First-principles data

| Compound | System | Method | Remark | Result |
|---|---|---|---|---|
| gaseous As(O)H2⁻ | singlet, anion of: dihydridooxoarsenic | ωB97X-D3(BJ) | - | zero-point energy 0.445 eV |
| gaseous YMe2 | name: dimethylyttrium | ωB97X-D3(BJ) | - | zero-point energy 1.809 eV |
| gaseous SO2⁻ | doublet, anion of: sulfur dioxide | ωB97X-D3(BJ) | - | zero-point energy 0.165 eV |
| gaseous PdCl⁺ | triplet, cation of: palladium monochloride | ωB97X-D3(BJ) | - | zero-point energy 0.021 eV; harmonic wavenumber 345 cm-1 |
| gaseous BHF2 | name: difluoroborane | ωB97X-D3(BJ) | - | zero-point energy 0.488 eV |
| gaseous IrMeF3 | name: trifluoro(methyl)iridium | ωB97X-D3(BJ) | a ground state's spin is unsure | zero-point energy 1.168 eV; lowest harmonic wavenumber 121 cm-1; highest harmonic wavenumber 3206 cm-1 |
| gaseous TaCl5(OH2)⁺ | doublet, cation of: aquapentachlorotantalum | ωB97X-D3(BJ) | - | zero-point energy 0.865 eV |
| gaseous MoH2F2 | name: difluorodihydridomolybdenum | ωB97X-D3(BJ) | a ground state's spin is unsure | zero-point energy 0.457 eV; lowest harmonic wavenumber 174 cm-1; highest harmonic wavenumber 2044 cm-1 |